We ran LDA on Li2PtO2 (space group Immm) (on the lattice of Li2NiO2) and found that its computed bandgap energy is 1.28 eV.
We ran LAK on TiRu4 (space group I4/m, #87) (remark: doubtful: it includes the strain energy of another functional's geometry) and found that its heat of formation is -0.11 eV/atom.